DFT results

According to GGA-PBEsol, In2Se5 (I4/m, #87) has an elastic Debye temperature θD of 190.1 K.